Task: estimate the DFT-r2SCAN result for orthorhombic ordered Al0.125In0.125Ga0.75Sb0.75As0.25 (No. 44).
Answer: energy of mixing from InGa3Sb3As and AlGa3Sb3As in the Amm2 structure 1.241 meV/atom